Computed values

1. amorphous In-Ga-Zn oxide (In:Ga:Zn = 2:1:3), O atom (neighbours Ga at 1.88 Å (which has 5 O), Zn at 2.02 Å (5 O), In at 2.21 Å (6 O), In at 2.38 Å (4 O); 3.44 Å from the defect) at an O vacancy (charge 0; the missing O was bonded to 1 In, 1 Ga and 2 Zn; nearest metals Zn at 1.7 Å, In at 1.7 Å, Ga at 2.0 Å, Zn at 2.4 Å and Zn at 3.5 Å), 1 eV broadening, energy scale calibrated to ZnO's measured peak: r²SCAN with half a core hole (remark: not checked against measurements; a learned potential made the glass; it may ionize in a larger cell; includes a lasting rearrangement of the glass) σ_peak (O K-edge absorption, 1st of 3 peaks) 1.14 Mb, absolute height of the 2nd of 3 peaks in the oxygen K-edge absorption spectrum 1.16 Mb, photoabsorption cross-section σ at the 3rd of 3 O K-edge peaks 0.43 Mb
2. wurtzite AlN with Zn on 16.7% of the cation sites and Si on 16.7% of the cation sites, (0001) film at -1% biaxial strain, one quasi-random Al32Zn8Si8N48 cell, uniform polarization reversal through the layered hexagonal structure: HSE06 on r²SCAN+rVV10 geometries (remark: not checked against measurements) switching barrier Eb 573.3 meV per formula unit
3. F-43m AlSb containing 5.4×10²⁰ cm⁻³ of C_Al defects (3.12% of Al sites), periodically repeated neutral impurity, at the pure host's r2SCAN+rVV10 lattice constants, SOC not included: LAK on r²SCAN geometries (remark: not checked against measurements) calculated doping-induced change in the separation of the host-like conduction and valence band edges -0.022 eV
4. MgSe8Zn7 in F-43m, As interstitial defect (As_i), alloy with an ordered atomic arrangement: r²SCAN with HSE06 band edges (remark: a lower state may be missing; a further charge may be stable) lowest value of q among the stable charge states -1 e